Compound	Space group	observed	Theory	Remark	Calculated energy gap [eV]
RbTm5TeS7	Cm	-	DD-r²SCANH	4f levels left out	2.13
orthorhombic Cu2SiS3	Cmc21, No. 36	Cu2SiS3 (phase not stated): band gap 2.56 eV	HSE	-	2.40
hexagonal ScGaO3	P63/mmc, No. 194	-	HSE	-	4.71
trigonal ZnAlPSe	P3m1, No. 156	-	HSE	-	2.70